DFT results

N_O in a-InGaZnO4 (cooling rate 3 K/ps), oxygen site, original nearest neighbors: Zn 1.97 Å, In 2.10 Å, In 2.27 Å, In 2.45 Å | HSE06 (relaxed in HSE06) (remark: a learned potential made the glass; not checked against measurements, and a related check on crystals missed; one site in one model) | effective correlation energy U_eff: 0.13 eV